Calculated properties

| formula | system | functional | remark | 0 K bond dissociation energy [eV] |
|---|---|---|---|---|
| gas-phase dissociation GaH3(NHMe2) → GaH3 + HNMe2 | - | CCSD(T)//ωB97X-D3(BJ) | not checked against measurements | 1.11 |
| the gas-phase dissociation BMe3(OH2) → BMe3 + H2O | - | ωB97M-V//ωB97X-D3(BJ) | not checked against measurements | 0.05 |
| vapor-phase elimination of atomic Cl from WHCl2 to give WHCl | - | PBE0-D3(BJ)//ωB97X-D3(BJ) | not checked against measurements | 4.48 |
| gas-phase dissociation ZrCpH2 → ZrCpH + H | - | CCSD(T)//ωB97X-D3(BJ) | not checked against measurements | 2.98 |
| vapor-phase elimination of atomic H from AsH2Br to give AsHBr | - | PBE0-D3(BJ)//ωB97X-D3(BJ) | not checked against measurements | 2.83 |
| vapor-phase elimination of atomic O from CrOF3 to give CrF3 | - | B2GP-PLYP-D3(BJ)//ωB97X-D3(BJ) | not checked against measurements; spin-contaminated | 3.02 |
| the gas-phase dissociation Mo(CO)4(OH2) → Mo(CO)4 + H2O | - | PBE0-D3(BJ)//ωB97X-D3(BJ) | not checked against measurements | 0.90 |
| gas-phase BCl(NH2) fragmentation yielding BCl and NH2 | - | B2GP-PLYP-D3(BJ)//ωB97X-D3(BJ) | not checked against measurements | 4.14 |
| vapor-phase elimination of atomic Cl from HfOCl2 to give HfOCl | - | r²SCAN-D4//ωB97X-D3(BJ) | not checked against measurements | 4.96 |
| gas-phase dissociation ZrF4(NMe3) → ZrF4 + NMe3 | - | ωB97M-V//ωB97X-D3(BJ) | not checked against measurements | 1.17 |
| the gas-phase dissociation AlMe2(iBu) → AlMe(iBu) + CH3 | - | ωB97M-V//ωB97X-D3(BJ) | not checked against measurements | 3.64 |
| the gas-phase dissociation SbEt3 → SbEt2 + C2H5 | - | B2GP-PLYP-D3(BJ)//ωB97X-D3(BJ) | not checked against measurements | 2.33 |
| the gas-phase dissociation Si(CH2SiMe3)(OMe)3 → Si(OMe)3 + CH2SiMe3 | - | B2GP-PLYP-D3(BJ)//ωB97X-D3(BJ) | not checked against measurements | 4.16 |
| vapor-phase elimination of atomic F from CH3CF3 to give CH3CF2 | parent molecule: 1,1,1-trifluoroethane | B2GP-PLYP-D3(BJ)//ωB97X-D3(BJ) | not checked against measurements | 5.32 |
| vapor-phase elimination of atomic Cl from InCl2(OSiH3) to give InCl(OSiH3) | - | PBE0-D3(BJ)//ωB97X-D3(BJ) | not checked against measurements | 3.61 |
| vapor-phase elimination of atomic N from NCO to give CO | parent molecule: the neutral radical of the isocyanato ligand | B2GP-PLYP-D3(BJ)//ωB97X-D3(BJ) | not checked against measurements | 2.42 |
| gas-phase CoCl2(PH3) fragmentation yielding CoCl2 and PH3 | - | ωB97M-V//ωB97X-D3(BJ) | not checked against measurements | 0.63 |
| vapor-phase elimination of atomic I from CI2 to give CI | - | PBE0-D3(BJ)//ωB97X-D3(BJ) | not checked against measurements | 2.16 |
| the gas-phase dissociation ZrF → Zr + F | - | PBE0-D3(BJ)//ωB97X-D3(BJ) | not checked against measurements; a ground state's spin is unsure; an atom's spin-orbit lowering may be too small | 6.28 |
| the gas-phase dissociation SiCl3(SH) → SiCl2(SH) + Cl | - | CCSD(T)//ωB97X-D3(BJ) | not checked against measurements | 4.64 |
| vapor-phase elimination of atomic Br from RhBr4 to give RhBr3 | - | r²SCAN-D4//ωB97X-D3(BJ) | not checked against measurements; a ground state's spin is unsure | 2.13 |
| gas-phase Hf(SH)2 fragmentation yielding Hf(SH) and SH | - | ωB97M-V//ωB97X-D3(BJ) | not checked against measurements | 4.08 |
| vapor-phase elimination of atomic Cl from SnCl3(O2CH) to give SnCl2(O2CH) | - | ωB97M-V//ωB97X-D3(BJ) | not checked against measurements | 3.50 |
| vapor-phase elimination of atomic Br from AlBrI to give AlI | - | CCSD(T)//ωB97X-D3(BJ) | not checked against measurements | 2.36 |
| gas-phase dissociation BH3(NMe3) → BH3 + NMe3 | - | B2GP-PLYP-D3(BJ)//ωB97X-D3(BJ) | not checked against measurements | 1.48 |
| gas-phase dissociation Ru(allyl)Br(CO)2 → Ru(allyl)(CO)2 + Br | - | PBE0-D3(BJ)//ωB97X-D3(BJ) | not checked against measurements | 2.60 |
| gas-phase dissociation Ni(CO)3(thf) → Ni(CO)3 + THF | thf: tetrahydrofuran | PBE0-D3(BJ)//ωB97X-D3(BJ) | not checked against measurements | 0.38 |
| dissociation of gaseous PbF into Pb and F atoms | - | CCSD(T)//ωB97X-D3(BJ) | not checked against measurements; an atom's spin-orbit lowering may be too small | 4.11 |
| gas-phase dissociation InBr3(thf) → InBr2(thf) + Br | thf: tetrahydrofuran | r²SCAN-D4//ωB97X-D3(BJ) | not checked against measurements | 3.39 |
| gas-phase dissociation BiMe2 → BiMe + CH3 | - | ωB97M-V//ωB97X-D3(BJ) | not checked against measurements | 1.81 |
| gas-phase dissociation Ta(iPr)Cl4 → Ta(iPr)Cl3 + Cl | - | ωB97M-V//ωB97X-D3(BJ) | not checked against measurements | 3.76 |
| vapor-phase elimination of atomic F from AlHFCl to give AlHCl | - | B2GP-PLYP-D3(BJ)//ωB97X-D3(BJ) | not checked against measurements | 6.68 |